## FeS2C2N2 (#12), compare: mixture
LDA against the same mixture relaxed again results
formation energy with respect to competing phases (LDA): 413 meV atom⁻¹

## AgZr2B3(0001) slab (#166)
r2SCAN results
E_vac − E_F: 3.40 eV

## Rh3CoO6 (#166)
r²SCAN+U results
E_f: -1.07 eV per atom

## HgLi2Te2(101) slab (#122)
r²SCAN+rVV10 results
surface energy σ: 0.28 J/m²

## Sn3Ta2Hf (#69)
r2SCAN results
average volume per atom: 21.1 Å³/atom

## PtCoFe2 (#123)
r2SCAN results
total magnetic moment per atom: 2.12 μB per atom

## DyZr3N2 (P21/c)
r2SCAN results
average volume per atom: 17.3 Å³/atom

## MnZrSi2 (#71)
r2SCAN results
bulk modulus B: 134 GPa

## HfZn2O4 (#91)
r2SCAN results
average volume per atom: 11.7 Å³/atom

## SnMnO4(100) slab (#109)
r²SCAN+U results
ionization energy: 7.22 eV

## Ga2BeTe2 (#52)
r²SCAN+rVV10 results
total magnetic moment per atom: 0.00 μB per atom

## AuPd2Mn5 (#123)
r2SCAN results
average volume per atom: 15.2 Å³/atom

## triplite LiFeSO4F
r²SCANh results
computed bandgap: 3.21 eV

## MnW8Ti (#166)
r2SCAN results
E_f: 0.02 eV per atom

## PmPb3NaO5 (#51)
r2SCAN results
E_f: -1.82 eV per atom

## AuZn2SbO6 (#73)
r²SCAN+rVV10 results
computed bandgap: 1.90 eV

## HfCu3O5 (#4)
r2SCAN results
E_f: -1.74 eV per atom

## YAu3O6 (C2/m)
r2SCAN results
average volume per atom: 13.5 Å³/atom

## Co2CN3 (#115)
r2SCAN results
density: 4.24 g/cc
decomposition energy (negative if stable): 158 meV atom⁻¹
cohesive energy (E_coh): 5.09 eV per atom
N(E_F): 0.36 per eV per atom

## Mo4RuB4 (C2/m)
r2SCAN results
remark: the magnetic order is undecided
site magnetic moment (max.): 0.26 Bohr magnetons
μ_0M_s: 0.00 T
absolute spin polarisation at the Fermi level: 0.00 %
energy of the lowest non-ferromagnetic order relative to the ferromagnetic state: -0.5 meV per magnetic atom

## HfFeP (P-62m), (11-20) surface
r2SCAN results
surface energy σ: 2.25 J/m²

## HfFe9Ge4Si2Bi (#160)
r2SCAN results
average volume per atom: 14.0 Å³/atom

## WIrSe5 (#164)
r²SCAN+rVV10 results
E_f: -0.13 eV per atom

## Fe6Ca5O14 (#8)
r2SCAN results
μ₀M (noncollinearity allowed): 0.00 T
m_net per magnetic atom (spins free to rotate): 0.00 Bohr magnetons